Simulation summary

When the C-P pair (C_N–P_Si) in beta-Si₃N₄ (charge +1, spin 1/2, on the N site with 3 Si at a mean 1.73 Å, about Cs symmetry, nucleus: Si with 4 N at 1.73 to 1.75 Å, 3.4 Å from the atom with the most spin, mean of 2 alike) is calculated with hybrid DFT (HSE06) (remark: the isotropic part lacks core polarization), the isotropic ²⁹Si hyperfine coupling a is 2.34 MHz and the axial ²⁹Si hyperfine coupling b (A∥ = a + 2b) is -0.48 MHz.

When Pt on Si's site next to interstitial C in diamond cubic Si (space group Fd-3m) (charge -1, spin 1/2, about Cs symmetry, nucleus: Si with 4 Si at 2.34 to 2.36 Å, 5.27 Å from the atom with the most spin, mean of 2 alike) is calculated with hybrid DFT (HSE06) (remark: the isotropic part lacks core polarization), the isotropic ²⁹Si hyperfine coupling a is -13.3 MHz and the axial ²⁹Si hyperfine coupling b (A∥ = a + 2b) is -1.43 MHz.